r2SCAN gives Al1 Ca2 Mn1 S5 (space group No. 36) a mean Bader basin volume (Ca) of 13.7 Å³, a mean Bader basin volume (Mn) of 10.7 Å³, a mean Bader basin volume (Al) of 5.0 Å³ and a mean Bader basin volume (S) of 28.8 Å³.
r2SCAN+rVV10 gives As2 Ba6 Bi1 P1 (space group No. 14) a mean Bader basin volume (Ba) of 34.2 Å³, a mean Bader basin volume (Bi) of 66.7 Å³, a mean Bader basin volume (As) of 55.1 Å³ and a mean Bader basin volume (P) of 46.4 Å³.
r2SCAN predicts that Cu1 Ir3 Y4 (space group No. 123) has a mean Bader basin volume (Y) of 14.3 Å³, a mean Bader basin volume (Ir) of 27.8 Å³ and a mean Bader basin volume (Cu) of 20.5 Å³.
r2SCAN gives Cu1 Ga2 Ir2 Ni1 Ti2 (space group No. 115) a mean Bader basin volume (Ti) of 9.1 Å³, a mean Bader basin volume (Ni) of 12.7 Å³, a mean Bader basin volume (Ir) of 21.3 Å³, a mean Bader basin volume (Cu) of 12.4 Å³ and a mean Bader basin volume (Ga) of 12.1 Å³.
r2SCAN gives Ag6W3O8(TeO3)4 (space group C2/c) a mean Bader basin volume (Ag) of 19.5 Å³, a mean Bader basin volume (W) of 9.3 Å³, a mean Bader basin volume (Te) of 16.7 Å³ and a mean Bader basin volume (O) of 13.3 Å³.
r2SCAN gives Ag2 F6 K2 Pb1 (space group No. 12) a mean Bader basin volume (K) of 19.8 Å³, a mean Bader basin volume (Ag) of 22.1 Å³, a mean Bader basin volume (Pb) of 21.8 Å³ and a mean Bader basin volume (F) of 16.2 Å³.
r2SCAN gives Bi1 Ge1 O5 Sc1 (space group No. 15) a mean Bader basin volume (Bi) of 18.4 Å³, a mean Bader basin volume (Sc) of 8.3 Å³, a mean Bader basin volume (Ge) of 7.9 Å³ and a mean Bader basin volume (O) of 14.3 Å³.
r2SCAN predicts that Ba2Ag5AmS6 (space group C2/m) has a mean Bader basin volume (Ag) of 20.1 Å³, a mean Bader basin volume (Ba) of 26.2 Å³, a mean Bader basin volume (Am) of 20.1 Å³ and a mean Bader basin volume (S) of 26.1 Å³.
r2SCAN+rVV10 gives C12H15ClN2O5 (space group No. 2) a mean Bader basin volume (C) of 9.7 Å³, a mean Bader basin volume (H) of 4.0 Å³, a mean Bader basin volume (O) of 17.4 Å³, a mean Bader basin volume (N) of 15.4 Å³ and a mean Bader basin volume (Cl) of 28.9 Å³.
r2SCAN predicts that F6 Li1 Pt1 (space group No. 148) has a mean Bader basin volume (Li) of 3.0 Å³, a mean Bader basin volume (Pt) of 11.1 Å³ and a mean Bader basin volume (F) of 13.7 Å³.
r2SCAN+rVV10 predicts that Al3 Br12 Nd1 (space group No. 152) has a mean Bader basin volume (Nd) of 19.1 Å³, a mean Bader basin volume (Al) of 5.3 Å³ and a mean Bader basin volume (Br) of 41.0 Å³.
r2SCAN predicts that Pd6 Y1 Zn6 (space group No. 71) has a mean Bader basin volume (Y) of 14.5 Å³, a mean Bader basin volume (Pd) of 18.3 Å³ and a mean Bader basin volume (Zn) of 12.1 Å³.
r2SCAN gives F5 Na1 Sn2 (space group No. 133) a mean Bader basin volume (Na) of 7.9 Å³, a mean Bader basin volume (Sn) of 27.0 Å³ and a mean Bader basin volume (F) of 15.1 Å³.
r2SCAN gives Ta2ReBe2 (space group P4/mbm) a mean Bader basin volume (Ta) of 14.6 Å³, a mean Bader basin volume (Re) of 25.0 Å³ and a mean Bader basin volume (Be) of 4.0 Å³.
r2SCAN+rVV10 predicts that Ba1 Mg1 S2 (space group No. 62) has a mean Bader basin volume (Ba) of 26.5 Å³, a mean Bader basin volume (Mg) of 6.2 Å³ and a mean Bader basin volume (S) of 35.6 Å³.
r2SCAN+U gives Ca1 Ni2 O6 Ru1 (space group No. 146) a mean Bader basin volume (Ca) of 11.2 Å³, a mean Bader basin volume (Ni) of 8.5 Å³, a mean Bader basin volume (Ru) of 10.1 Å³ and a mean Bader basin volume (O) of 11.8 Å³.
r2SCAN predicts that Al1 F6 Rb1 Sr1 (space group No. 74) has a mean Bader basin volume (Rb) of 27.1 Å³, a mean Bader basin volume (Sr) of 16.6 Å³, a mean Bader basin volume (Al) of 3.0 Å³ and a mean Bader basin volume (F) of 15.7 Å³.
r2SCAN predicts that HfNiRhZn (space group I-4m2) has a mean Bader basin volume (Hf) of 12.5 Å³, a mean Bader basin volume (Ni) of 14.0 Å³, a mean Bader basin volume (Rh) of 18.6 Å³ and a mean Bader basin volume (Zn) of 12.5 Å³.
r2SCAN+rVV10 predicts that Bi1 Cs1 I6 K2 (space group No. 146) has a mean Bader basin volume (Cs) of 41.2 Å³, a mean Bader basin volume (K) of 23.1 Å³, a mean Bader basin volume (Bi) of 24.9 Å³ and a mean Bader basin volume (I) of 58.0 Å³.
r2SCAN predicts that Ga2 Nb3 Ta1 (space group No. 65) has a mean Bader basin volume (Ta) of 17.7 Å³, a mean Bader basin volume (Nb) of 16.4 Å³ and a mean Bader basin volume (Ga) of 17.3 Å³.
r2SCAN+rVV10 gives Ag2 Cl5 Cs2 (space group No. 123) a mean Bader basin volume (Cs) of 37.1 Å³, a mean Bader basin volume (Ag) of 19.9 Å³ and a mean Bader basin volume (Cl) of 29.8 Å³.
r2SCAN gives P4 Ru5 Ti3 (space group No. 6) a mean Bader basin volume (Ti) of 9.6 Å³, a mean Bader basin volume (Ru) of 15.2 Å³ and a mean Bader basin volume (P) of 14.3 Å³.
r2SCAN gives Zr3Ag2Zn (space group P4/mmm) a mean Bader basin volume (Zr) of 16.9 Å³, a mean Bader basin volume (Ag) of 23.5 Å³ and a mean Bader basin volume (Zn) of 19.8 Å³.
r2SCAN predicts that Ba8 Pd3 Rh1 (space group No. 21) has a mean Bader basin volume (Ba) of 44.9 Å³, a mean Bader basin volume (Rh) of 40.3 Å³ and a mean Bader basin volume (Pd) of 44.5 Å³.
r2SCAN predicts that Cu3 Ge2 Zr1 (space group No. 12) has a mean Bader basin volume (Zr) of 15.2 Å³, a mean Bader basin volume (Cu) of 12.5 Å³ and a mean Bader basin volume (Ge) of 18.1 Å³.
r2SCAN predicts that CrFe4Pd15 (space group P4/mmm) has a mean Bader basin volume (Cr) of 10.9 Å³, a mean Bader basin volume (Fe) of 10.8 Å³ and a mean Bader basin volume (Pd) of 15.7 Å³.
r2SCAN+rVV10 predicts that C10H8CdCl2I2N2 (space group P21/c) has a mean Bader basin volume (N) of 14.4 Å³, a mean Bader basin volume (H) of 6.4 Å³, a mean Bader basin volume (Cd) of 17.4 Å³, a mean Bader basin volume (C) of 10.8 Å³, a mean Bader basin volume (I) of 45.8 Å³ and a mean Bader basin volume (Cl) of 33.0 Å³.
r2SCAN gives As5 P1 Zn8 (space group No. 216) a mean Bader basin volume (Zn) of 15.8 Å³, a mean Bader basin volume (As) of 25.8 Å³ and a mean Bader basin volume (P) of 27.9 Å³.
r2SCAN+rVV10 predicts that C15H10ClFO3S (space group No. 2) has a mean Bader basin volume (C) of 10.1 Å³, a mean Bader basin volume (H) of 6.1 Å³, a mean Bader basin volume (O) of 16.6 Å³, a mean Bader basin volume (S) of 6.7 Å³, a mean Bader basin volume (Cl) of 31.1 Å³ and a mean Bader basin volume (F) of 16.2 Å³.
r2SCAN gives Rh1 Ru2 (space group No. 12) a mean Bader basin volume (Ru) of 13.4 Å³ and a mean Bader basin volume (Rh) of 13.8 Å³.
r2SCAN predicts that Cu4Zn8In (space group I4/mmm) has a mean Bader basin volume (Cu) of 13.1 Å³, a mean Bader basin volume (Zn) of 13.9 Å³ and a mean Bader basin volume (In) of 20.5 Å³.
r2SCAN gives As2 O9 Te2 (space group No. 9) a mean Bader basin volume (As) of 7.7 Å³, a mean Bader basin volume (Te) of 16.0 Å³ and a mean Bader basin volume (O) of 15.5 Å³.